DFT results

Ag8Y (No. 139), (100) surface, 8.8 Å film by HSE06 (remark: doubtful: it includes the strain energy of another functional's geometry) -> surface energy σ 0.89 J m-2